DFT results

According to r2SCAN meta-GGA, the (101) surface of MgPd4Cu3 (space group P4/mmm) (ending in half a plane of MgCu over 2 Pd) has an azimuthally averaged tensile surface stress of 1.3 N/m.
At the HSE06 hybrid DFT level, Y3Gd5O12 (011) (space group I212121) (top layer GdO2, then Y2O2, from the bulk band edges) shows a conduction band minimum below the vacuum level of 0.51 eV.
At the r²SCAN with HSE06 band edges level, interstitial Mg (Mg_i) in Mg5Se4S (space group Immm) (at the chemical potential limit most favorable to the defect) (remark: further charges may be stable) shows a formation energy at the VBM for charge state +2 of -1.28 eV.
At the HSE06 hybrid DFT level, a missing B atom (VB) in CaGeB2O6 (space group R-3) shows a (+2/+1) charge transition level above the VBM of 1.21 eV, a (+2/+1) charge transition level below the CBM of 5.49 eV, a (+1/-1) charge transition level above the VBM of 3.20 eV, a (+1/-1) charge transition level below the CBM of 3.50 eV, a (-1/-2) charge transition level above the VBM of 3.44 eV and a (-1/-2) charge transition level below the CBM of 3.26 eV.